Calculated properties

r2SCAN-D4//ωB97X-D3(BJ) predicts that Cl-atom loss on electron ionization of gaseous InF₂Cl (products: InF₂⁺ + Cl + 2 e⁻) (remark: not checked against measurements) has a reaction threshold energy from thermochemistry at 0 K of 12.62 eV. r2SCAN-D4//ωB97X-D3(BJ) gives dissociative electron ionisation of isolated C₅F₁₀O (products: (CF₃)₂CFCO, CF₃⁺, 2 e⁻) (parent molecule: perfluoro(3-methyl-2-butanone)) a reaction threshold energy from thermochemistry at 0 K of 12.31 eV. CCSD(T)//ωB97X-D3(BJ) gives the YCl₃⁻ + PH₃ channel of dissociative attachment to YCl₃(PH₃) in the gas phase (remark: not checked against measurements) a reaction threshold energy from thermochemistry at 0 K of -0.70 eV. r2SCAN-D4//ωB97X-D3(BJ) gives the gas-phase ion-pair formation e⁻ + P(vinyl)3 → P(vinyl)2⁺ + C2H3⁻ + e⁻ (remark: not checked against measurements) a reaction threshold energy from thermochemistry at 0 K of 9.90 eV. PBE0-D3(BJ)//ωB97X-D3(BJ) gives the gas-phase dissociative electron attachment e⁻ + InEt → In⁻ + C2H5 (remark: not checked against measurements; an atom's spin-orbit lowering may be too small) a reaction threshold energy from thermochemistry at 0 K of 1.48 eV. ωB97M-V//ωB97X-D3(BJ) gives the gas-phase electron-impact dissociative ionization e + SnCl₂(OH)₂ → SnCl₂(OH)⁺ + OH + 2e (remark: not checked against measurements) a reaction threshold energy from thermochemistry at 0 K of 12.13 eV. ωB97M-V//ωB97X-D3(BJ) gives the gas-phase dissociative electron attachment e⁻ + SnCl3(NiPr2) → SnCl2(NiPr2)⁻ + Cl (remark: not checked against measurements) a reaction threshold energy from thermochemistry at 0 K of 0.24 eV. r2SCAN-D4//ωB97X-D3(BJ) predicts that the gas-phase dissociative ionization e⁻ + TiCl(OMe) → TiCl + OCH3⁺ (rearranged) + 2 e⁻ (remark: not checked against measurements) has a reaction threshold energy from thermochemistry at 0 K of 12.12 eV. ωB97M-V//ωB97X-D3(BJ) gives gas-phase negative ion formation via e⁻ + AlF₂(NH₂) → AlF(NH₂) + F⁻ (remark: not checked against measurements) a reaction threshold energy from thermochemistry at 0 K of 3.49 eV. r2SCAN-D4//ωB97X-D3(BJ) predicts that the dissociative (e,2e) reaction of gas-phase CClBr₂I leading to neutral CClBr₂ and the I⁺ ion has a reaction threshold energy from thermochemistry at 0 K of 11.81 eV. ωB97M-V//ωB97X-D3(BJ) gives the gas-phase dissociative ionization e⁻ + C2Cl4 → CCl2⁺ + CCl2 + 2 e⁻ (parent molecule: tetrachloroethylene) a reaction threshold energy from thermochemistry at 0 K of 14.00 eV. r2SCAN-D4//ωB97X-D3(BJ) gives the gas-phase dipolar dissociation GaCl₂(NC₄H₈) + e⁻ → GaCl₂⁻ + NC₄H₈⁺ (rearranged) + e⁻ (ligand: pyrrolidino) (remark: not checked against measurements) a reaction threshold energy from thermochemistry at 0 K of 5.28 eV. B2GP-PLYP-D3(BJ)//ωB97X-D3(BJ) predicts that the gas-phase ion-pair formation e⁻ + InMe2(OH2) → InMe(OH2)⁺ + CH3⁻ + e⁻ (remark: not checked against measurements) has a reaction threshold energy from thermochemistry at 0 K of 7.85 eV. PBE0-D3(BJ)//ωB97X-D3(BJ) predicts that e + SnS → Sn+ + S- + e (ion-pair production, gas phase) (remark: not checked against measurements) has a reaction threshold energy from thermochemistry at 0 K of 9.89 eV. r2SCAN-D4//ωB97X-D3(BJ) predicts that the gas-phase dissociative ionization e⁻ + BMe2(NMe3) → BMe(NMe3) + CH3⁺ + 2 e⁻ (remark: not checked against measurements) has a reaction threshold energy from thermochemistry at 0 K of 13.94 eV. r2SCAN-D4//ωB97X-D3(BJ) predicts that the gas-phase dissociative electron attachment e⁻ + WOCl4(OMe2) → WOCl3(OMe2)⁻ + Cl (remark: not checked against measurements; a ground state's spin is unsure) has a reaction threshold energy from thermochemistry at 0 K of 1.51 eV. PBE0-D3(BJ)//ωB97X-D3(BJ) predicts that the dissociative (e,2e) reaction of gas-phase InHCl leading to neutral InCl and the H⁺ ion (remark: not checked against measurements) has a reaction threshold energy from thermochemistry at 0 K of 14.42 eV. PBE0-D3(BJ)//ωB97X-D3(BJ) gives the gas-phase ion-pair formation e⁻ + ZnPh2 → ZnPh⁺ + Ph⁻ + e⁻ (remark: not checked against measurements) a reaction threshold energy from thermochemistry at 0 K of 9.60 eV. PBE0-D3(BJ)//ωB97X-D3(BJ) predicts that the gas-phase dissociative ionization e⁻ + MoO2(acac)2 → MoO(acac)2 + O⁺ + 2 e⁻ (acac: acetylacetonato) (remark: not checked against measurements) has a reaction threshold energy from thermochemistry at 0 K of 19.08 eV. PBE0-D3(BJ)//ωB97X-D3(BJ) predicts that the gas-phase dissociative ionization e⁻ + ZnH(NEtMe) → Zn(NEtMe) + H⁺ + 2 e⁻ (remark: not checked against measurements) has a reaction threshold energy from thermochemistry at 0 K of 17.00 eV. PBE0-D3(BJ)//ωB97X-D3(BJ) predicts that F-atom loss on electron ionization of gaseous TaF₂(NH₂) (products: TaF(NH₂)⁺ + F + 2 e⁻) (remark: not checked against measurements; a ground state's spin is unsure) has a reaction threshold energy from thermochemistry at 0 K of 13.54 eV. r2SCAN-D4//ωB97X-D3(BJ) predicts that the gas-phase dissociative ionization e⁻ + SiH3(CH2tBu) → SiH2(CH2tBu)⁺ + H + 2 e⁻ (remark: not checked against measurements) has a reaction threshold energy from thermochemistry at 0 K of 10.56 eV. PBE0-D3(BJ)//ωB97X-D3(BJ) predicts that the gas-phase ion-pair formation e⁻ + BMe2(OH) → BMe2⁺ + OH⁻ + e⁻ (remark: not checked against measurements) has a reaction threshold energy from thermochemistry at 0 K of 10.70 eV. PBE0-D3(BJ)//ωB97X-D3(BJ) predicts that the gas-phase dissociative electron attachment e⁻ + GaF3(NCMe) → GaF2(NCMe)⁻ (as loosely held pieces) + F (NCMe: acetonitrile) (remark: not checked against measurements) has a reaction threshold energy from thermochemistry at 0 K of 2.65 eV. r2SCAN-D4//ωB97X-D3(BJ) gives the gas-phase dissociative ionization e⁻ + ZnMePh → ZnPh + CH3⁺ + 2 e⁻ (remark: not checked against measurements) a reaction threshold energy from thermochemistry at 0 K of 13.08 eV. PBE0-D3(BJ)//ωB97X-D3(BJ) predicts that the gas-phase ion-pair formation e⁻ + SH(OEt) → SH⁻ + OEt⁺ (rearranged) + e⁻ (remark: not checked against measurements) has a reaction threshold energy from thermochemistry at 0 K of 6.61 eV. B2GP-PLYP-D3(BJ)//ωB97X-D3(BJ) predicts that the gas-phase dissociative ionization e⁻ + InMe(NCO) → In(NCO)⁺ + CH3 + 2 e⁻ (remark: not checked against measurements) has a reaction threshold energy from thermochemistry at 0 K of 9.96 eV. ωB97M-V//ωB97X-D3(BJ) predicts that the gas-phase dissociative ionization e⁻ + Si(iBu)Cl3 → Si(iBu)Cl2 + Cl⁺ + 2 e⁻ (remark: not checked against measurements) has a reaction threshold energy from thermochemistry at 0 K of 17.84 eV. PBE0-D3(BJ)//ωB97X-D3(BJ) predicts that the gas-phase dissociative ionization e⁻ + Si(NH2)(OMe) → Si(NH2)⁺ + OCH3 + 2 e⁻ (remark: not checked against measurements) has a reaction threshold energy from thermochemistry at 0 K of 11.32 eV. ωB97M-V//ωB97X-D3(BJ) predicts that the gas-phase dissociative ionization e⁻ + Hhfac → hfac⁺ (rearranged) + H + 2 e⁻ (parent molecule: hexafluoroacetylacetone (enol), hfac: the neutral radical of the hexafluoroacetylacetonato ligand) has a reaction threshold energy from thermochemistry at 0 K of 14.17 eV. CCSD(T)//ωB97X-D3(BJ) predicts that dissociative electron attachment to gas-phase Al(SiH₃)Cl forming SiH₃⁻ and AlCl (remark: not checked against measurements) has a reaction threshold energy from thermochemistry at 0 K of -0.39 eV. B2GP-PLYP-D3(BJ)//ωB97X-D3(BJ) predicts that the gas-phase ion-pair formation e⁻ + Zr(MeCp)Me(OMe) → Zr(MeCp)Me⁺ + OCH3⁻ + e⁻ (remark: not checked against measurements) has a reaction threshold energy from thermochemistry at 0 K of 9.35 eV.